When the reaction O-H* + MoO2Cl2 → O-MoO2Cl* + HCl at a full inhibitor layer of butanoic acid (bound by nPrCOOH + OH* → C4H7O2* + H2O; 3.4 per nm²), less one molecule per cell, on amorphous SiO2 with 4.1 OH per nm² (1.45 nm² cell, gas at 10 Pa) is calculated with transition-state theory on ωB97M-V//r2SCAN+rVV10 (remark: not checked against measurements; one patch of a glass that a learned potential made; the slab has a lower form; with estimated vibrations), the log10 of the net rate per site in s⁻¹ at 250 °C, for this reaction in the absence of competing ones is 2.3, the log10 of the net rate per site in s⁻¹ at 400 °C, for this reaction in the absence of competing ones is 1.6 and the log10 of the net rate per site in s⁻¹ at 550 °C, for this reaction in the absence of competing ones is 1.2.
We ran transition-state theory on optB88-vdW//r2SCAN+rVV10 on the reaction [C6H4N3]* + MoCl5 → Cl* + [C6H4N3]MoCl4 at a full inhibitor layer of benzotriazole (bound by benzotriazole + NH2* → C6H4N3* + NH3; 3.4 per nm²) on amorphous Si<sub>3</sub>N<sub>4</sub> surface with 4.3 NH<sub>2</sub> nm⁻² and 4.3 NH nm⁻² (1.16 nm² surface unit cell, gas-phase pressure of 10 Pa) (remark: not checked against measurements; from a constrained structure, not a true saddle; its edge-sharing tetrahedra may be unusually reactive; one patch of a glass that a learned potential made; the slab has a lower form; with estimated vibrations) and found that its log10 of the net rate per site in s⁻¹ at 250 °C, for this reaction in the absence of competing ones is -5.6, its log10 of the net rate per site in s⁻¹ at 400 °C, for this reaction in the absence of competing ones is -4.8 and its log10 of the net rate per site in s⁻¹ at 550 °C, for this reaction in the absence of competing ones is -4.3.